DFT results

Q: What does PBEsol give for the (11-20) surface of AgCrS2 (R3m) (6.9 Å film)?
A: The electron affinity is 4.7 eV.